Calculated properties

crystal  system  method  normal kinetic energy of the O atom at 6.72 fs [eV]  normal kinetic energy of the O atom at 13.41 fs [eV]  normal kinetic energy of the O atom at 22.23 fs [eV]  normal kinetic energy of the O atom at 35.85 fs [eV]  normal kinetic energy of the O atom at 55.68 fs [eV]  normal kinetic energy of the O atom at 81.44 fs [eV]
rearranged form of fluorinated wurtzite ZnO(10-10), with F  recoil ejection of O from the surface, kick 25° from the outward normal at a random open azimuth to the O atom with 3 O-Zn bonds to the surface, 1.73 Å below the highest atom, 1.34 nm² cell at 0 K, single trajectory after a 7.681 eV recoil  r²SCAN molecular dynamics  5.27  3.27  1.51  0.79  0.41  0.30